First-principles data

With r2SCAN, we obtain for a neutral Al vacancy in Os2VAl (Fm-3m) a change of the net moment by a vacancy of 0.00 μB.